Formula & Symmetry & Case & Functional & Remark & Substitution energy [eV] \\
\hline
Ta5WC6 & C2/m & Ge substituting for C (next to 4 Ta and 2 W), 1 in 18 & PBEsol & doubtful & 3.60 \\
Pt$_{2}$Bi$_{3}$Te & P$\bar{3}$ & substitutional P impurity at the Te site, substitution level 1/6 & HSE06 & - & 0.75 \\
InAl$_{5}$P$_{4}$Sb$_{2}$ & P3m1 & substitutional Ga impurity at the Al site (site 1 of 5), substitution level 1/15 & MS1 & doubtful: it includes the strain energy of another functional's geometry & 0.72 \\
La$_{2}$Cu$_{2}$O$_{5}$ & Pbam & substitutional Hf impurity at the Cu site, substitution level 1/8 & PBEsol & - & -6.27 \\
Al$_{3}$B$_{5}$P$_{5}$As$_{3}$ & P3m1 & substitutional Hg impurity at the Al site (site 2 of 3), substitution level 1/9 & PBEsol & - & 1.53 \\
Ti$_{5}$TaIr$_{2}$ & P$\bar{4}$m2 & substitutional Ni impurity at the Ir site, substitution level 1/8 & r²SCAN+rVV10 & - & 1.79 \\
Ga$_{2}$SiTe & I$\bar{4}$2d & substitutional P impurity at the Si site, substitution level 1/8 & HSE06 & - & 0.08 \\
W3MoS2Te6 & Pmm2 & Sc substituting for W (site 3 of 3), 1 in 6 & optB88-vdW & doubtful: it includes the strain energy of another functional's geometry & -1.49 \\
Ca$_{2}$Pd$_{6}$Sb$_{3}$ & P31m & substitutional Bi impurity at the Sb site, substitution level 1/9 & r2SCAN & - & 0.82 \\
Ga$_{4}$NPAs$_{2}$ & I$\bar{4}$2m & substitutional Ge impurity at the Ga site, substitution level 1/16 & HSE06 & doubtful: it includes the strain energy of another functional's geometry & 1.63 \\
HfZrTaSe6 & P3m1 & Te substituting for Se (site 2 of 6), 1 in 24 & HSE06+D3(BJ) & doubtful: it includes the strain energy of another functional's geometry & 1.00 \\
CaHfN$_{2}$ & R$\bar{3}$m & substitutional Cd impurity at the Ca site, substitution level 1/16 & optB88-vdW & doubtful: it includes the strain energy of another functional's geometry & 3.45 \\
NiAs-type NbS & - & substitutional N impurity at the S site, substitution level 1/18 & r2SCAN & - & 0.89 \\
Ga7P5Sb2 & Cm & Zn substituting for Ga (site 3 of 7), 1 in 21 & LDA & doubtful: it includes the strain energy of another functional's geometry & -0.02 \\
ScSbNi$_{2}$O$_{6}$ & R3 & substitutional Zn impurity at the Ni site (site 2 of 2), substitution level 1/8 & OFR2 & doubtful: it includes the strain energy of another functional's geometry & -1.04 \\
Cu$_{2}$SnTe$_{3}$ & Cm & substitutional Ag impurity at the Cu site, substitution level 1/10 & PET-OMAD-S (machine-learned potential) & - & 0.10 \\
Pd$_{7}$Cu$_{4}$Ga & P$\bar{3}$m1 & substitutional Pt impurity at the Pd site (next to 6 Cu and 8 Pd), substitution level 1/21 & r²SCAN+SOC & doubtful: it includes the strain energy of another functional's geometry & 0.02 \\
ordered Ga$_{0.375}$Al$_{0.625}$As$_{0.5}$Sb$_{0.5}$ & R3m & substitutional Bi impurity at the Sb site (site 4 of 4), substitution level 1/12 & N12 & doubtful: it includes the strain energy of another functional's geometry & 0.70 \\
AgGa$_{2}$Se$_{4}$ & P$\bar{4}$2m & substitutional In impurity at the Ag site, substitution level 1/4 & vdW-DF3-opt2 & doubtful: it includes the strain energy of another functional's geometry & -1.61 \\
Nb4Mo5 & I4/mmm & V substituting for Nb, 1 in 12 & r²SCAN+rVV10+SOC & doubtful: it includes the strain energy of another functional's geometry & 0.14 \\
TaSe$_{2}$ & P$\bar{6}$m2 & substitutional Mg impurity at the Ta site (site 3 of 3), substitution level 1/16 & rVV10 & - & 1.14 \\
ScAg$_{5}$ & P4/mmm & substitutional Cu impurity at the Ag site (next to 10 Ag), substitution level 1/20 & MACE-MPA-0 (machine-learned potential) & - & 0.36 \\
Sr$_{5}$Ga$_{2}$Bi & Fmmm & substitutional Al impurity at the Ga site, substitution level 1/8 & rev-vdW-DF2 & doubtful: it includes the strain energy of another functional's geometry & 0.50 \\
YSc5AlN7 & Cm & P substituting for N (site 2 of 7), 1 in 14 & r²SCAN+D3(BJ) & - & 2.32 \\
BiRu$_{2}$AlO$_{6}$ & R3 & substitutional Ge impurity at the Al site, substitution level 1/4 & MS0 & doubtful: it includes the strain energy of another functional's geometry & 3.62 \\
ZrMnFeP2 & I-4m2 & Ti substituting for Zr, 1 in 5 & r2SCAN & - & 0.99 \\
Ta$_{4}$V$_{3}$Rh & P4/mmm & substitutional Mo impurity at the vanadium site (site 3 of 3), substitution level 1/12 & SevenNet-0 (machine-learned potential) & - & -0.36 \\
ordered RuGe$_{0.5}$Si$_{0.5}$ & Fm$\bar{3}$m & substitutional Fe impurity at the Ru site, substitution level 1/16 & PBEsol & - & 0.54 \\
Y$_{4}$SiSeS$_{2}$ & P2/m & substitutional Lu impurity at the Y site (next to 3 S, 1 Se and 2 Si), substitution level 1/16 & PBEsol & - & 0.31 \\
Cd2SeTe & Cm & In substituting for Cd (site 3 of 4), 1 in 16 & HSE06 & - & 1.04 \\
K$_{3}$HfTa$_{2}$O$_{9}$ & P$\bar{3}$m1 & substitutional Sb impurity at the Ta site, substitution level 1/6 & HSE06 & - & 5.78 \\
L12 CrPt$_{3}$ & Pm$\bar{3}$m & substitutional Re impurity at the Cr site, substitution level 1/8 & r2SCAN & doubtful & 0.87 \\